| formula | space group | experiment | theory | remark | formation energy per atom [eV/atom] |
|---|---|---|---|---|---|
| PdPtS2Te2 | #10 | - | WC | doubtful: it includes the strain energy of another functional's geometry | -0.34 |
| Ba2LaCu2TlO7 | Pmm2 | - | MACE-MPA-0 (machine-learned potential) | - | -1.96 |
| Ge2Th3 | #127 | - | r2SCAN | - | -0.76 |
| BaO6PbZr2 | #123 | - | optB88-vdW | doubtful: it includes the strain energy of another functional's geometry | -3.20 |
| LiNb2O6Sr | #65 | - | LAK | doubtful: it includes the strain energy of another functional's geometry | -2.98 |
| SnMoS2Se2 | R3m | - | r2SCAN+rVV10 | doubtful: it includes the strain energy of another functional's geometry | -0.43 |
| B5N8Sc3 | #25 | - | PET-OMat-S (machine-learned potential) | doubtful: it includes the strain energy of another functional's geometry | -0.75 |
| GeHfMg2O6 | #146 | - | LAK | doubtful: it includes the strain energy of another functional's geometry | -2.95 |
| Li2O6TiW | #83 | - | r2SCAN+rVV10 | doubtful: it includes the strain energy of another functional's geometry | -2.61 |
| α-GeSe | #62 | formation enthalpy = -50.3 kJ/mol (298.15 K) | SCAN | doubtful: it includes the strain energy of another functional's geometry | -0.18 |
| FeMnNiPt | #47 | - | PBE | not the ground state; doubtful: it includes the strain energy of another functional's geometry | -0.12 |
| YInAl2N4 | C2/m | - | LDA | - | -1.38 |
| MoPtS3Se | #6 | - | MACE-MPA-0 (machine-learned potential) | doubtful: it includes the strain energy of another functional's geometry | -0.24 |
| gamma-Ag3IS | - | - | vdW-DF2 | - | -0.35 |
| La2CdSi | Amm2 | - | r2SCAN | doubtful: it includes the strain energy of another functional's geometry | -0.54 |
| monoclinic Cl6K2Sn | - | Cl6K2Sn (Fm-3m): formation enthalpy = -1.7009 eV/atom (298 K) | r2SCAN | - | -1.71 |
| GeSb2Te4 | #160 | GeSb2Te4 (phase not stated): formation enthalpy = -92 kJ/mol | rVV10 | - | -0.11 |
| In5GaSe5S | P3m1 | - | SevenNet-l3i5+D3(BJ) (machine-learned potential) | - | -0.50 |
| ordered Cd0.5Mg0.5Te | #156 | - | r2SCAN | doubtful: it includes the strain energy of another functional's geometry | -0.81 |
| HfSSe | #187 | - | LDA | doubtful: it includes the strain energy of another functional's geometry | -1.31 |
| NbO6Sb2 | #61 | - | SevenNet-l3i5 (machine-learned potential) | - | -1.71 |
| C2Co3Fe3Pb2 | #47 | - | optB86b-vdW | doubtful: it includes the strain energy of another functional's geometry | 0.22 |
| GeNiPtSi | #31 | - | MACE-MPA-0 (machine-learned potential) | - | -0.48 |
| O6PbPt2Sr | #187 | - | BLYP | doubtful: it includes the strain energy of another functional's geometry | -1.17 |
| ordered InP0.5Sb0.5 | #166 | - | revPBE+D3(BJ) | doubtful: it includes the strain energy of another functional's geometry | 0.02 |
| AgW3 | #10 | - | PBE | - | 0.52 |
| Mg14ZnSb | P-6m2 | - | SevenNet-l3i5 (machine-learned potential) | - | -0.03 |
| ordered AlAs0.5P0.5 | #156 | - | PBE | - | -0.55 |
| TiNi3Al8 | C222 | - | PET-OMat-S (machine-learned potential) | - | -0.26 |
| Sr3Zr2O7 | I4/mmm | - | PBE | - | -3.18 |
| HgZn2PSb | P4mm | - | PBE | - | 0.11 |
| Al6As6InP | #44 | - | WC | doubtful: it includes the strain energy of another functional's geometry | -0.44 |